Computed values

crystal	space group	case	theory	average nearest-neighbor outward relaxation at the defect site [angstrom]	maximum change in position of a host atom [angstrom]
GdFe5	P6/mmm	neutral Fe vacancy (6-fold site), 36-atom cell	PBEsol	-0.051	0.176
In4Ag15Sb	P4/mmm	neutral vacancy on the Ag sublattice (V(Ag)) (site 4 of 6), 40-atom supercell	r2SCAN	-0.019	0.046